Within r2SCAN+rVV10//rev-vdW-DF2, the reaction Ru(cymene)(chd)* → Ru(cymene)* + chd* on Ru(0001) precovered with 5.7 NH per nm² (1.59 nm² cell, chd: 1,3-cyclohexadiene, cymene: p-cymene) (remark: the same calculation in rev-vdW-DF2 missed its lab check on clean surfaces' barriers; the barrier may be too high, as the path starts above the reactants' lowest state; the clean surface's value is doubtful; it binds differently on the clean surface) is found to have a transition-state destabilisation relative to the clean surface, both energies referenced to the gas (positive = less stable) of 2.20 eV.
a V_O–2H complex near the o-Hf0.5Zr0.5O2(100)/a-SiO2 interface (d = 3.0 Å from interface 1, in the o-Hf0.5Zr0.5O2 region) was studied in TASK (remark: one site in one model; the same calculation in HSE06 missed its lab check), where its ε(+2/0) − E_VBM (orthorhombic Hf0.5Zr0.5O2) equals 2.99 eV, its ε(0/-1) − E_VBM (orthorhombic Hf0.5Zr0.5O2) equals 4.80 eV and its ε(-1/-2) − E_VBM (orthorhombic Hf0.5Zr0.5O2) equals 4.81 eV.
the aqueous conversion of [Sr(C5H7O2)(OH)(H2O)5] (distorted dodecahedral, singlet, ligand bound by 2 carbonyl O) to [Sr(C5H7O2)(OH)(H2O)7] (capped square antiprismatic, singlet, ligand bound by 1 carbonyl O) (balanced by liquid water; ligand, in any protonation state: acetylacetonate) was studied in LC-ωPBE-D3(BJ)/SMD//B3LYP-D4 with no outer waters (remark: not checked against measurements), where its standard Gibbs free energy change at 25 °C equals 25.7 kJ/mol.
Al(N(CH3)2)Br2 on Al-terminated D0_23 ZrAl3(110) was studied in detailed balance with unit sticking on RPBE//rev-vdW-DF2 (remark: the same calculation in rev-vdW-DF2 missed its lab check on binding energies), where its log10 of the thermal desorption rate constant k_des in s⁻¹ at 200 °C equals 3.0, its log10 of the thermal desorption rate constant k_des in s⁻¹ at 300 °C equals 5.7 and its log10 of the thermal desorption rate constant k_des in s⁻¹ at 400 °C equals 7.5.
polar o-HfO2 with 12.5% of the cations replaced by Gd and 3.12% of the O sites left vacant as compensation ((001) film, -2% biaxial strain, Hf28Gd4O62 SQS cell, homogeneous polarization switching via Pbcm with O crossing the cation planes) was studied in r2SCAN (remark: not checked against measurements), where its switching barrier Eb equals 192.7 meV per formula unit, its ΔE(reversed − initial), same dopant site occupancy equals 27.5 meV per formula unit and its spontaneous polarization Ps (half the switched charge along c) equals 70.5 μC cm⁻².
An In atom (bonded to 6 O; to 5 O without the defect; 2.99 Å from the defect) at interstitial H (charge +1; as a hydroxyl; nearest metals Zn at 2.5 Å, In at 2.8 Å, In at 2.9 Å, In at 3.0 Å and In at 3.0 Å) in amorphous 10:1:1 indium-gallium-zinc oxide was studied in r2SCAN (remark: not checked against measurements; a learned potential made the glass; the structure isn't a minimum in HSE06; includes a lasting rearrangement of the glass; without the cell's charged background, about 0.2 eV higher per unit of positive charge; with the core hole its sign may differ), where its In 1s binding energy shift without final-state effects, relative to the In average in the defect-free film equals -0.18 eV and its In 1s binding energy shift in the initial-state approximation, relative to the same atom without the defect equals 0.14 eV.
wurtzite GaN with Cr on 8.33% of the cation sites (stress-free, one quasi-random Ga44Cr4N48 cell) was studied in r2SCAN+rVV10, where its V/N_cation equals 22.70 Å³, its c/a ratio equals 1.625, its mean wurtzite internal parameter u equals 0.3770 and its M_tot per cell (spin only, FM start) equals 12 μ_B.
H on an interstitial site at the Shockley partial with a 90° angle between Burgers vector and dislocation line in cubic Ge (Fd-3m, #227) (Burgers vector 1/6⟨112⟩, line along ⟨110⟩, glide plane (111), core structure: glide set, with the single-period reconstruction, one defect per 16.1 Å of line) was studied in r2SCAN (remark: not checked against measurements), where its Fermi level above the bulk VBM at which the defect in the bulk changes between charge states +1 and -1 equals 0.29 eV.
Within RPBE on r2SCAN+rVV10 geometries, a shorted capacitor of wurtzite Al0.67Sc0.33N (0001) on Mo(110) and under W(110) (8 cation planes thick, ordered alloy with zigzag chains of the rarer cation, bcc Mo and bcc W strained to fit the film, abrupt single-domain model, polarized toward the top interface) (remark: not checked against measurements) is found to have a normal component of the electric field within the film (negative if directed against the polarisation) of 2.3 MV/cm.
the aqueous oxidation of the Si-As bond of SiH2(OH)-AsH2 (a cluster model of arsenic-doped silicon) by peracetic acid with HF (microsolvated by 3 additional waters, 1 M etchant with its components preassociated, oxidation via a stepwise route) was studied in PBE0-D3(BJ)/SMD//B3LYP-D4 (remark: this method missed its lab check; the change with temperature is unreliable), where its base-10 logarithm of the per-bond Eyring rate in s⁻¹ at 80 °C and a pre-associated etchant concentration of 1 mol L⁻¹ equals 0.7.
oxygen vacancy (V_O) close to the interface between amorphous La2O3 and amorphous SiO2 (1.2 Å into the amorphous SiO2 from interface 1, total charge 0, reaction: Si-Si + H2O → Si-OH + H-Si) was studied in RPBE (remark: one path at one site in one model; the reactants have a lower arrangement; not checked against measurements), where its energy change from the isolated neutral site and gaseous H2O to the initial state equals 0.25 eV.
Mn_Sc in cubic Sc2O3 (at the 8a Wyckoff position with 6 O nearest neighbours, average distance 2.12 Å) was studied in r2SCAN, where its unpaired-spin count for q = +1 equals 3, its unpaired-spin count for q = 0 equals 4, its unpaired-spin count for q = -1 equals 5, its local magnetic moment on the Mn atom in charge state +1, within its PAW sphere equals 2.90 μ_B, its local magnetic moment on the Mn atom in charge state 0, within its PAW sphere equals 3.73 μ_B and its local magnetic moment on the Mn atom in charge state -1, within its PAW sphere equals 4.49 μ_B.
A hydroxyl's O at interstitial H (charge -1; with two electrons trapped on metals) in amorphous 3:1:1 indium-gallium-zinc oxide was studied in r2SCAN ΔSCF (remark: a learned potential made the glass; without the cell's charged background, about 0.2 eV higher per unit of positive charge; most sites may ionize in a larger cell; some sites aren't minima in HSE06; most sites include a lasting rearrangement of the glass; most sites are probably less stable than at charge +1), where its mean O 1s binding energy of 33 sites minus that of all O atoms in the defect-free film equals 1.11 eV, its Eb(O 1s, lowest of 33 sites) − Eb(O 1s, defect-free film mean) equals 0.21 eV, its maximum ΔEB(O 1s) over 33 sites, referenced to the mean for O in the defect-free film equals 2.25 eV, its ΔEB(O 1s) relative to the O average in the defect-free film (mean of the 9 sites coordinated to 2 In) equals 0.88 eV, its average O 1s BE shift for the 10 sites with 2 In and 1 Zn nearest neighbors (vs. the O mean in the defect-free film) equals 0.93 eV and its average O 1s BE shift for the 4 sites with 1 In and 2 Zn nearest neighbors (vs. the O mean in the defect-free film) equals 1.32 eV.
the surface reaction AlCl3* + CuI* → AlCl3I* + Cu* on an Al/Cu-terminated θ-CuAl2(101) slab was studied in rev-vdW-DF2 (remark: this method missed its lab check; only an estimate, as no saddle converged; further bonds break past the saddle), where its barrier height from the separately adsorbed reactants equals 0.78 eV.
Within r2SCAN, an In atom (bonded to 5 O; 3.89 Å from the defect) at an O vacancy (charge +2; the missing O was bonded to 4 In; nearest metals In at 2.5 Å, In at 2.5 Å, In at 2.5 Å, In at 2.7 Å and In at 3.5 Å) in non-crystalline In2O3 (remark: such values missed their lab check, which had only other elements; a learned potential made the glass) is found to have a QCC C_Q for In-115 of -218 MHz and a ηQ of 0.70.
One impact of a neutral 25 eV Kr atom on reconstructed a-SiO2 surface with F (polar angle 0°, aim 0.1 Å from highest Si, trajectory clearing F at 0.8 Å above the top by 0.89 Å and Si at 0.4 Å below the top by 0.10 Å, T_slab = 0 K, depth origin at the host's highest atom, positive downward) was studied in r2SCAN molecular dynamics (remark: the total energy wasn't well conserved; one trajectory, not a mean; a learned potential made the glass), where its kinetic energy of the projectile at t = 1.3 fs equals 25.01 eV, its kinetic energy of the projectile at t = 9.8 fs equals 24.87 eV, its kinetic energy of the projectile at t = 18.5 fs equals 23.50 eV, its kinetic energy of the projectile at t = 27.7 fs equals 17.56 eV, its kinetic energy of the projectile at t = 39.6 fs equals 10.91 eV and its kinetic energy of the projectile at t = 50.5 fs equals 4.67 eV.
Within harmonic transition-state theory on r2SCAN+rVV10//rev-vdW-DF2, the reaction RuCl2(CO)3* → RuCl(CO)3* + Cl* on Al-terminated RuAl(100) precovered with 14.9 Al per nm² (1.07 nm² cell) (remark: the same calculation in rev-vdW-DF2 missed its lab check on clean surfaces' barriers; it may split as it lands; the layer is metastable; a lower path, on which other bonds change too, may exist; may be too fast, as any rise to the separated fragments isn't counted) is found to have a log10 of the forward rate constant in s⁻¹ at 200 °C of 2.0, a log10 of the forward rate constant in s⁻¹ at 300 °C of 3.9 and a log10 of the forward rate constant in s⁻¹ at 400 °C of 5.2.
A C atom (in C5H7O2, which has no bond to the surface; bonded to 3 H and C; one of 2 alike) of reacted acetylacetone (enol) (split into C5H7O2 (with no bond to the surface) and H (on N)) on (10-10)-oriented GaN whose outermost Ga atoms each carry one NH2 and whose outermost N atoms each carry one H (adsorbed at an areal density of 1.01/nm²) was studied in r2SCAN ΔSCF on r2SCAN+rVV10 geometries (remark: not checked against measurements; other products may be lower), where its carbon 1s core-level shift relative to C bonded to 3 H and C in acetylacetone vapour, averaged over 2 such atoms equals -1.72 eV, its initial-state part of the C 1s shift (relative to C bonded to 3 H and C in gaseous Hacac, a mean over 2 such atoms) equals -0.54 eV and its final-state (screening) part of the C 1s shift (relative to C bonded to 3 H and C in gaseous Hacac, a mean over 2 such atoms) equals -1.18 eV.
Within rev-vdW-DF2 with HSE06 band edges, Cd on Ga's site in GaAlSb2 (P-4m2) (an ordered alloy, with the pure elements as reservoirs) (remark: not checked against measurements) is found to have a ΔHf (EF = E_VBM + Eg/2) of 0.57 eV and a most stable charge state with the Fermi level at midgap of -1 e.
An O atom (bonded to 3 Ga; 2.94 Å from the defect) at an O vacancy (charge +2; the missing O was bonded to 3 Ga; nearest metals Ga at 1.6 Å, Ga at 2.1 Å, Ga at 2.7 Å, Ga at 2.7 Å and In at 3.2 Å) in non-crystalline InGaZnO4 formed by cooling at 3 kelvin per picosecond was studied in LAK on r2SCAN geometries (remark: such values missed their lab check; a learned potential made the glass; includes a lasting rearrangement of the glass), where its nuclear quadrupole coupling constant C_Q of ¹⁷O equals 4.79 MHz.
the surface step SiI2OC(CH3)(CHC(CH3)(O))* → I* + SiIOC(CH3)(CHC(CH3)(O))* on Ni/Si-terminated NiSi (010) (cell setting b < a < c) was studied in harmonic transition-state theory on r2SCAN+rVV10//rev-vdW-DF2 (remark: the same calculation in rev-vdW-DF2 missed its lab check on barriers; the barrier may be too low, as DFT didn't follow the whole path), where its log10 of the forward rate constant in s⁻¹ at 200 °C equals 10.0, its log10 of the forward rate constant in s⁻¹ at 300 °C equals 10.4, its log10 of the forward rate constant in s⁻¹ at 400 °C equals 10.7 and its 300 °C reverse rate constant per site at unit coverages, log10(k/s⁻¹) equals 2.4.
Within PBE0-D3(BJ)//ωB97X-D3(BJ), the gas-phase dissociative ionization e⁻ + MoCl(NCMe)2 → Mo(NCMe)2⁺ (rearranged) + Cl + 2 e⁻ (NCMe: acetonitrile) (remark: not checked against measurements) is found to have a thermochemical reaction threshold ΔE(0 K) of 9.95 eV.
The (C_O–Y_Al) defect complex in alpha-Al2O3 (R-3c, #167) (charge 0, spin 1, about C1 symmetry, nucleus: Al with 5 O at 1.84 to 2.02 Å and 1 C at 2.10 Å, 2.1 Å from the atom with the most spin) was studied in HSE06, where its ²⁷Al quadrupolar coupling constant equals -3.98 MHz, its quadrupolar asymmetry parameter ηQ equals 0.64, its site spin magnetisation (Voronoi-cell integration) equals 0.058 electrons, its integrated s spin density inside the atomic PAW sphere equals 0.007 electrons, its p-projected spin magnetization within the atom's PAW sphere equals 0.018 electrons and its Nd↑ − Nd↓ in the atom's PAW sphere equals 0.013 electrons.
a single P-for-N substitution in a free-standing monolayer of beta-ZrNCl was studied in r2SCAN+rVV10 (remark: such values missed their lab check), where its (+2/0) thermodynamic transition level above the valence band edge equals 0.87 eV, its (+2/0) thermodynamic transition level below the conduction band edge equals 1.33 eV and its ε(+2/0) − E_vac equals -6.08 eV.